First-principles data

Sc₃OsPt₂Sn₃ in P-62m
functional: r2SCAN
atomic volume: 19.2 Å³/atom

+0%-strained GaN heterostructure with four AlN and then two GaN monolayers, a top layer of TiN and indium in plane 2 of the channel
functional: PBE
remark: planes in order from the GaN
sheet carrier density: 1.48 10¹²/cm²
barrier height (mean): 1.65 eV
minimum nitride-plane buckling Δz_min: 0.58 Å
2D electron gas depth: 3.98 Å
subband level spacing ΔE_sub: 0.765 eV

PbBi₂O₆ in P-31m
functional: r2SCAN
volumetric mass density: 8.30 g/cc
ΔE vs. competing phases: 73 meV atom⁻¹
E_coh: 3.70 eV/atom

Na2ThTe3 in C2/m, interstitial H
functional: r2SCAN+rVV10, against HSE06's band edges
donor ionization energy ΔED from the conduction band edge: 1.30 eV
Hi acceptor level above the VBM: 0.98 eV
trap depth of the deepest defect level, relative to the nearest band edge: 0.98 eV